Simulation summary

compound; symmetry; case; method; remark; result
Ru(0001), with a quarter layer of O in hcp hollows (2×2); -; "Cl atom (bonded to Mo; one of 2 alike) of intact adsorbed MoCl5, coverage 0.99 per nm²"; RPBE ΔSCF on r2SCAN+rVV10 geometries; "not checked against measurements; at best metastable, as a reacted form is lower"; Cl 2p3/2 binding energy shift relative to Cl bonded to H in gas-phase HCl (work function of the adsorbate-free surface added) -5.17 eV
one Ga atom on defect-free freestanding single-layer 1T-HfS2; -; -; RPBE on r2SCAN+rVV10 geometries; "not checked against measurements; may not be converged"; penetration barrier through the sheet from the landing site 4.30 eV
clean W(110) surface; -; "reaction [C4H4N]* + Mo(CO)6 → [C4H4N]Mo(CO)5* + CO at a full inhibitor layer of pyrrole (bound by pyrrole → C4H4N* + ½ H2; 4.7 per nm²), less one molecule per cell,, 1.48 nm² supercell, gas pressure 10 Pa"; transition-state theory on rev-vdW-DF2//r2SCAN+rVV10; "not checked against measurements; from a constrained structure, not a true saddle; with estimated vibrations"; decadic logarithm of the rate coefficient in s⁻¹ for reaction out of the adsorbed state at 250 °C -20.8
the reaction Ti(C6H6)* → Ti* + C6H6* on Al-terminated γ-TiAl(110); -; -; r2SCAN+rVV10//rev-vdW-DF2; "this method puts whole depositions too far uphill; the energy of spin polarization is rev-vdW-DF2's; the slab's lower magnetic state isn't used"; reaction energy for separately adsorbed reactants and products 2.14 eV
clean Mo(110) surface; -; "surface Mo atom (bonded to 10 Mo, and to 2 N of the adsorbate; level with the adsorbate-free surface's top heavy atom; one of 2 alike) beside reacted N2O (split into N2 (on Mo) and O (on Mo)), θ = 0.89 nm⁻²"; PBEsol ΔSCF on r2SCAN+rVV10 geometries; other products may be lower; "Mo 3d5/2 core-level binding energy relative to EF (calibrated against one experimental peak) 227.85 eV; Mo 3d5/2 core-level shift with respect to the substrate line -0.05 eV"
the gas-phase dissociative ionization e⁻ + EtCOMe → CH3C(O)CH2 + CH3⁺ + 2 e⁻; -; parent molecule: 2-butanone; B2GP-PLYP-D3(BJ)//ωB97X-D3(BJ); this method's mean absolute error is over its lab check's limit; reaction threshold energy from thermochemistry at 0 K 13.28 eV
SiOCH, modeled as methylated amorphous SiO2 with 2.8 Si-CH3 and 1.4 OH per nm²; -; reaction O-H* + SiH3(NiPr2) → O-SiH3* + HNiPr2 (SiH3(NiPr2) = (diisopropylamino)silane), 1.45 nm² supercell, gas pressure 10 Pa; transition-state theory on rev-vdW-DF2//r2SCAN+rVV10; "this method missed its lab check on sticking probabilities; one patch of a glass that a learned potential made; the slab may have a lower form"; "Arrhenius activation energy at 250 °C, relative to the adsorbed state 0.31 eV; decadic logarithm of the rate coefficient in s⁻¹ for reaction out of the adsorbed state at 250 °C 8.8; base-10 logarithm of the reverse rate coefficient in s⁻¹ at 250 °C 4.5; log10 of the reaction probability at 250 °C -4.3"
rutile modification of TiO2; -; (100) film strained 50% of the way to the lattice of IrO2, space group Pnn2; DD-PBE0 on r2SCAN+rVV10 geometries; "not checked against measurements; functionals give different space groups"; computed electronic band gap 3.10 eV
loss of NCO from gas-phase In(NCO)3⁺ to form In(NCO)2⁺; -; -; ωB97M-V//ωB97X-D3(BJ); not checked against measurements; energy change on dissociation at 0 K 1.17 eV
gallium phosphide (GaP); -; interstitial Ga (Ga_i), charge +2, spin 1/2, about Td symmetry, nucleus: P with 4 Ga at 2.34 to 2.37 Å, 5.96 Å from the atom with the most spin, mean of 12 alike; DD-PBE0 on HSE06 geometries; -; net spin within the atom's Voronoi cell 0.010 electrons
Mg-doped, O-deficient tetragonal HfO2 (P42/nmc) with Mg on 6.25% of cation sites and compensating vacancies on 3.12% of O sites; -; fully relaxed, single Hf30Mg2O62 SQS; r2SCAN+rVV10; the tetragonal cell is distorted, and is tetragonal only on average; unit-cell volume per cation site 32.85 Å^3
gas-phase dissociative attachment (e + GeH3(SH) → SH + GeH3⁻); -; -; B2GP-PLYP-D3(BJ)//ωB97X-D3(BJ); not checked against measurements; reaction threshold energy from thermochemistry at 0 K 1.75 eV
rhodium aluminide (RhAl); Pm-3m; interstitial B atom (B_i), most favorable position, B surrounded by 2 Rh and 4 Al atoms, supplied by B2H6 decomposition with H2 evolution; r²SCAN; not checked against measurements; "E_sol (no ZPE) 4.16 eV; E_sol (with ZPE) 3.84 eV"
CaAg2Ge2; I4/mmm; r2SCAN structure; r2SCAN + Boltzmann transport with a constant relaxation time; "this method missed its lab check on Hall coefficients for a constant mean free path; the mean Hall coefficient's sign depends on the scattering that is assumed"; "ordinary low-field Hall coefficient RH for B ∥ a at 295 K (negative for electrons) -1.29 ×10⁻¹⁰ m³/C; weak-field ordinary Hall constant at 295 K for a c-axis field (positive if hole-like) -0.485 ×10⁻¹⁰ m³/C; orientation-averaged normal Hall coefficient at 295 K (low field, negative for n-type conduction) -1.02 ×10⁻¹⁰ m³/C"
free pair of neutral krypton and rhodium atoms; -; lowest state found, referenced to the free atoms; scalar-relativistic r2SCAN; not checked against measurements; "pair interaction energy at an interatomic distance of 1.3 Å 48.06 eV; pair interaction energy at an interatomic distance of 1.4 Å 31.10 eV; pair interaction energy at an interatomic distance of 1.5 Å 20.14 eV; pair interaction energy at an interatomic distance of 1.6 Å 12.99 eV; pair interaction energy at an interatomic distance of 1.8 Å 5.111 eV; pair interaction energy at an interatomic distance of 2 Å 1.779 eV"
rutile TiO2 with 1 Y for Ti and 1 Cl for O in 8 formula units; -; lowest arrangement found, stress-free, space group Cm, the ideal rutile cell's axes a ≤ b; LDA; "not checked against measurements; the cell is polar, so this may be a frozen ferroelectric's response; undoped rutile TiO2 comes out much too soft; includes local shifts around the defects"; ionic polarisation (point-charge model, formal valences) 18.2 μC cm⁻²
bond scission of adsorbed NHNH that gives NHN* and H* on iridium (211); -; -; rev-vdW-DF2; -; "stretched N-H bond length in the TS geometry (bond breaking) 1.37 angstrom; modulus of the imaginary harmonic frequency of the transition structure on a rigid slab 1261 cm⁻¹; Q_ads^TS (Bader, net) -0.33 e; ΔZPE‡ (forward) -0.21 eV"
free pair of neutral beryllium and cesium atoms; -; best candidate found for the electronic ground state; scalar-relativistic r2SCAN; -; "HOMO energy at 0.125 Å -2.50 eV; HOMO energy at 0.15 Å -2.46 eV; HOMO energy at 0.2 Å -2.44 eV; HOMO energy at 0.25 Å -2.45 eV; HOMO energy at 0.3 Å -2.51 eV; HOMO energy at 0.35 Å -2.65 eV"
free pair of neutral titanium and thallium atoms; -; lowest state found, referenced to the free atoms; scalar-relativistic PBE0; not checked against measurements; "pair interaction energy at an interatomic distance of 0.3 Å 9982.5 eV; pair interaction energy at an interatomic distance of 0.35 Å 6684.4 eV; pair interaction energy at an interatomic distance of 0.4 Å 4581.6 eV; pair interaction energy at an interatomic distance of 0.45 Å 3234.7 eV; pair interaction energy at an interatomic distance of 0.5 Å 2353.1 eV; pair interaction energy at an interatomic distance of 0.6 Å 1316.3 eV"
wurtzite ZnO; P63mc; Ag on Zn's site, net spin 1 μB at charge 0 and 0 μB at charge -1; DD-r2SCAN; such values missed their lab check; "0 K emission peak width (FWHM) for capture of a CBM electron by the 0 charge state 0.48 eV; emission linewidth at 0 K for hole capture by the -1 charge state 0.40 eV"
gaseous Mg(CF3)Cl; -; name: chloro(trifluoromethyl)magnesium; PBE0-D3(BJ)//ωB97X-D3(BJ); not checked against measurements; "VIE 10.76 eV; adiabatic ionisation potential (AIP) 9.77 eV; EA_v 0.51 eV; EA_adiab 1.29 eV; anion vertical electron detachment energy (VEDE) 2.04 eV"
Pt; Fm-3m; in shear on (001) along [100], other stresses relaxed; r²SCAN; a lower, probably false magnetic state was set aside; "energy increase ΔE relative to the unsheared crystal at 1.4% shear strain 0.5 meV atom⁻¹; energy increase ΔE relative to the unsheared crystal at 2.4% shear strain 1.4 meV atom⁻¹; energy increase ΔE relative to the unsheared crystal at 3% shear strain 1.9 meV atom⁻¹; energy increase ΔE relative to the unsheared crystal at 3.5% shear strain 2.6 meV atom⁻¹; energy increase ΔE relative to the unsheared crystal at 4.4% shear strain 3.7 meV atom⁻¹; energy increase ΔE relative to the unsheared crystal at 4.7% shear strain 4.2 meV atom⁻¹"
bare TiN(100) slab; -; "bis(ethylcyclopentadienyl)ruthenium adsorbed on a full inhibitor layer of benzotriazole (bound by benzotriazole → C6H4N3* + ½ H2; 5.0 per nm²), 1.78 nm² supercell, gas pressure 10 Pa"; transition-state theory on optB88-vdW//r2SCAN+rVV10; "not checked against measurements; with estimated vibrations"; log10 of the equilibrium fractional coverage by the intact molecule at 250 °C, ignoring reactions -6.6
gas-phase SiBrI3 fragmenting into SiI3 and atomic bromine; -; -; B2GP-PLYP-D3(BJ)//ωB97X-D3(BJ); not checked against measurements; dissociation energy at 0 K 3.52 eV
OH-terminated amorphous Al2O3 (7.2 OH nm⁻²); -; "Mo(CO)6 adsorbed on a full inhibitor layer of hexanethiol (bound by HexSH + OH* → C6H13S* + H2O; 4.5 per nm²), less one molecule per cell,, supercell area of 1.11 nm²"; transition-state theory on ωB97M-V//r2SCAN+rVV10; "not checked against measurements; one patch of a glass that a learned potential made; the slab has a lower form; with estimated vibrations"; "Arrhenius activation energy of molecular desorption at 250 °C 0.48 eV; log10 k_des (k_des in s⁻¹) for desorption of the intact molecule at 150 °C 10.7; log10 k_des (k_des in s⁻¹) for desorption of the intact molecule at 250 °C 11.8; log10 k_des (k_des in s⁻¹) for desorption of the intact molecule at 350 °C 12.6"
(0001) surface of β-Si3N4 terminated by NH2 (6.0 nm⁻²) and NH (6.0 nm⁻²); -; etch step (*N)2(*NH)Si(SH) + HF(g) + H2O(g) → (*N)2(*NH)SiF + H2O(g) + H2S(g) (HF replacing SH, with H2O as the proton's relay), in-plane cell area of 1.50 nm²; HSE06-D3(BJ)//r2SCAN+rVV10 with a ωB97M-V cluster correction; not checked against measurements; "ΔE_rxn with reactants and products at infinite separation -0.84 eV; ΔE (separated reactants → adsorbed products) -1.49 eV; product desorption energy (total for both gas molecules) 0.65 eV"
gas-phase ion-pair formation e⁻ + Hf(NEt2)2 → Hf(NEt2)⁺ + NEt2⁻ + e⁻; -; -; PBE0-D3(BJ)//ωB97X-D3(BJ); not checked against measurements; reaction threshold energy from thermochemistry at 0 K 8.77 eV
Ni substituting for Al at the Σ5 (310)[001] symmetric tilt grain boundary in CsCl-type NiAl; -; 1.29 solute atoms per nm²; PBEsol; not checked against measurements; segregation energy at the most favourable site relative to the corresponding bulk NiAl site, negative if bound -0.60 eV
a-InGaZnO (In:Ga:Zn = 3:1:2); -; In atom (bonded to 5 O at 2.11 to 2.31 Å), defect-free quenched configuration #5; r²SCAN; "such values missed their lab check, which had only other elements; a learned potential made the glass"; "C_Q(¹¹⁵In) -155 MHz; quadrupolar asymmetry 0.39"
polar orthorhombic (Pca21) ZrO2 with Ga on 6.25% of the cation sites and Ta on 6.25% of the cation sites; -; cell relaxed to zero stress, single Zr28Ga2Ta2O64 SQS, lowest-energy polarization inversion path found with no imposed uniformity, 32 f.u.; PBEsol; not checked against measurements; energy barrier for polarization reversal 20.7 meV per formula unit
bare Ru(0001) versus amorphous Si3N4 with 4.3 NH2 and 4.3 NH per nm²; -; "initial uptake of bis(ethylcyclopentadienyl)ruthenium after the inhibitor 1,3-dimethylimidazol-2-ylidene (100 Pa; a full layer wherever it stays), 10 Pa precursor partial pressure"; transition-state theory on optB88-vdW//r2SCAN+rVV10 (no better than guessing on published processes); "r2SCAN+rVV10 missed its lab check on sticking probabilities; first steps on ideal surfaces, not a film's selectivity; one patch of a glass that a learned potential made; the slab has a lower form; this approach missed its lab check on selectivity; uptake on Ru(0001) is rough; uptake on Si3N4 is rough"; "log10[uptake rate on Ru(0001) / uptake rate on Si3N4] at 150 °C -9.9; log10[uptake rate on Ru(0001) / uptake rate on Si3N4] at 250 °C -8.0; log10[uptake rate on Ru(0001) / uptake rate on Si3N4] at 350 °C -6.7"
[Co(H2O)6]²⁺ + NO2⁻ = [Co(NO2)(H2O)4]⁺ + 2 H2O (aqueous); -; ligand, in any protonation state: nitrite; PBE0-D3(BJ)/SMD//B3LYP-D4 with no outer waters; "the same calculation in ωB97M-V/SMD missed its lab check; the method's mean absolute error on like measurements is 8.8 log units"; base-10 logarithm of the binding constant K at 25 °C 4.5